Simulation summary

calcium tantalum oxynitride (CaTaO2N) [Pmc21, no. 26]; r²SCAN; 5d orbital population per Ta atom (occupied states): 2.5; centre of gravity of the occupied Ta 5d states with respect to the top of the valence band: -4.13 eV; 2p orbital population per O atom (occupied states): 5.1; centre of gravity of the occupied O 2p states with respect to the top of the valence band: -3.56 eV; 2p orbital population per N atom (occupied states): 4.3; centre of gravity of the occupied N 2p states with respect to the top of the valence band: -2.18 eV
BaSi6 [Cmcm]; r²SCAN; 5p orbital population per Ba atom (occupied states): 5.9; centroid of the occupied Ba 5p PDOS (EF = 0): -14.31 eV; 3p orbital population per Si atom (occupied states): 2.9; centroid of the occupied Si 3p PDOS (EF = 0): -4.52 eV
MnCo3N [Pm-3m, no. 221]; r²SCAN; 3d orbital population per Mn atom (occupied states): 5.6; centroid of the occupied Mn 3d PDOS (EF = 0): -2.59 eV; 3d orbital population per Co atom (occupied states): 7.7; centroid of the occupied Co 3d PDOS (EF = 0): -2.36 eV; 2p orbital population per N atom (occupied states): 4.3; centroid of the occupied N 2p PDOS (EF = 0): -7.04 eV
C14H11BrO2S [P21, no. 4]; r²SCAN+rVV10; 3p orbital population per S atom (occupied states): 3.7; centre of gravity of the occupied S 3p states with respect to the top of the valence band: -3.41 eV; 4p orbital population per Br atom (occupied states): 5.0; centre of gravity of the occupied Br 4p states with respect to the top of the valence band: -2.80 eV
Co6NiP4 [P-6m2, no. 187]; r²SCAN; 3d orbital population per Co atom (occupied states): 8.0; centroid of the occupied Co 3d PDOS (EF = 0): -2.10 eV; 3d orbital population per Ni atom (occupied states): 8.9; centroid of the occupied Ni 3d PDOS (EF = 0): -1.47 eV; 3p orbital population per P atom (occupied states): 3.7; centroid of the occupied P 3p PDOS (EF = 0): -5.46 eV
LaPt2SbAs [P4/nmm, no. 129]; r²SCAN; 4p orbital population per As atom (occupied states): 3.5; centroid of the occupied As 4p PDOS (EF = 0): -4.37 eV
bismuth telluride (Bi2Te3) [R3m, no. 160]; r²SCAN+rVV10; 6s orbital population per Bi atom (occupied states): 2.0; centre of gravity of the occupied Bi 6s states with respect to the top of the valence band: -10.93 eV; 6p orbital population per Bi atom (occupied states): 2.6; 5s orbital population per Te atom (occupied states): 1.9; centre of gravity of the occupied Te 5s states with respect to the top of the valence band: -10.81 eV; 5p orbital population per Te atom (occupied states): 4.3
CuTe2I [P21/c, no. 14]; r²SCAN+rVV10; 5p orbital population per I atom (occupied states): 5.4; centre of gravity of the occupied I 5p states with respect to the top of the valence band: -2.45 eV
SrAs2S4 [Cc, no. 9]; r²SCAN+rVV10; 4s orbital population per As atom (occupied states): 1.8; centre of gravity of the occupied As 4s states with respect to the top of the valence band: -10.31 eV; 4p orbital population per As atom (occupied states): 2.7; 3p orbital population per S atom (occupied states): 4.7; centre of gravity of the occupied S 3p states with respect to the top of the valence band: -2.53 eV
C16H26Cu2N4O12 [P-1, no. 2]; r²SCAN+rVV10; 2p orbital population per N atom (occupied states): 3.2; centre of gravity of the occupied N 2p states with respect to the top of the valence band: -4.62 eV; 1s orbital population per H atom (occupied states): 0.6; centre of gravity of the occupied H 1s states with respect to the top of the valence band: -6.12 eV; 3d orbital population per Cu atom (occupied states): 9.2; centre of gravity of the occupied Cu 3d states with respect to the top of the valence band: -2.41 eV
CoP4O12 [P21, no. 4]; r²SCAN+U; 3d orbital population per Co atom (occupied states): 6.7; centre of gravity of the occupied Co 3d states with respect to the top of the valence band: -4.69 eV; 3p orbital population per P atom (occupied states): 1.1; centre of gravity of the occupied P 3p states with respect to the top of the valence band: -5.85 eV; 2p orbital population per O atom (occupied states): 5.0; centre of gravity of the occupied O 2p states with respect to the top of the valence band: -3.04 eV
GaCrF3 [P-1, no. 2]; r²SCAN+U+rVV10; 2p orbital population per F atom (occupied states): 5.6; centre of gravity of the occupied F 2p states with respect to the top of the valence band: -6.04 eV
La14YIn [P4/mmm]; r²SCAN; 5s orbital population per In atom (occupied states): 1.2; centroid of the occupied In 5s PDOS (EF = 0): -5.25 eV; 5p orbital population per In atom (occupied states): 2.1; centroid of the occupied In 5p PDOS (EF = 0): -1.32 eV
RbKCoBr4 [P21/m, no. 11]; r²SCAN+U+rVV10; 4p orbital population per Rb atom (occupied states): 6.0; centre of gravity of the occupied Rb 4p states with respect to the top of the valence band: -9.31 eV; 3p orbital population per K atom (occupied states): 6.0; centre of gravity of the occupied K 3p states with respect to the top of the valence band: -12.03 eV; 3d orbital population per Co atom (occupied states): 7.3; centre of gravity of the occupied Co 3d states with respect to the top of the valence band: -2.98 eV
Ba6YCu3O11 [Cm, no. 8]; r²SCAN; 5p orbital population per Ba atom (occupied states): 5.9; centre of gravity of the occupied Ba 5p states with respect to the top of the valence band: -11.28 eV; 4d orbital population per Y atom (occupied states): 1.4; centre of gravity of the occupied Y 4d states with respect to the top of the valence band: -2.59 eV; 3d orbital population per Cu atom (occupied states): 9.2; centre of gravity of the occupied Cu 3d states with respect to the top of the valence band: -2.77 eV
LaSc2Pd4Zn [R-3m, no. 166]; r²SCAN; 5d orbital population per La atom (occupied states): 2.0; centroid of the occupied La 5d PDOS (EF = 0): -1.96 eV; 4f orbital population per La atom (occupied states): 0.1; centroid of the occupied La 4f PDOS (EF = 0): -1.85 eV; 3d orbital population per Sc atom (occupied states): 1.7; centroid of the occupied Sc 3d PDOS (EF = 0): -2.58 eV